| Crystal | Space group | Case | Theory | Result |
|---|---|---|---|---|
| hexagonal ordered Na0.5Li0.5Se | P-6m2, #187 | - | PBE+D3(BJ) | hole mass (harmonic mean over directions) 0.954 m_e |
| CdF2 (cadmium fluoride) | - | 2D sheet | DFT-PBE | formation energy -2.09 eV per atom |
| trigonal Al6PAs3Sb2 | P3m1, #156 | - | PET-OMat-S (machine-learned potential) | formation energy -0.34 eV per atom |
| trigonal SrCa3V2O9 | P-3m1, #164 | - | PBE+U | formation energy -2.88 eV per atom |